Computed values

Q: What does HSE06 give for monoclinic V2CGe (C2/m, #12) (remark: doubtful: it includes the strain energy of another functional's geometry)?
A: The formation energy is -0.49 eV atom⁻¹.